DFT results

[r²SCAN+U] rhombohedral VCr₃O₆ [#148]: cell volume per atom = 9.8 Å³ per atom
[r²SCAN+U] tetragonal FeLaSrO₄ [#107]: largest atomic magnetic moment = 3.86 Bohr magnetons, saturation magnetization = 0.00 T, FM stabilisation energy against the most favourable competing order = -228 meV per magnetic atom; vs expt.: FeLaSrO4 (K2NiF4 type, I4/mmm): ordered moment 4.96 μB (single crystal, for Fe)
[r²SCAN] trigonal Ni₁₁Mg [#164]: largest atomic magnetic moment = 0.81 Bohr magnetons, saturation magnetization = 0.64 T, abs(P(EF)) = 64 %, FM stabilisation energy against the most favourable competing order = 32 meV per magnetic atom
[r²SCAN] orthorhombic CoMnB₂ [#31]: calculated density = 7.02 g/cm3, energy relative to competing phases = 43 meV/atom, cohesive energy (E_coh) = 5.42 eV atom⁻¹, DOS at EF = 0.27 per eV per atom